1. CuCoNi2 (R-3m, no. 166): PET-OMat-S (machine-learned potential) lowest zone-center optical phonon frequency (negative if imaginary) 97.03 cm⁻¹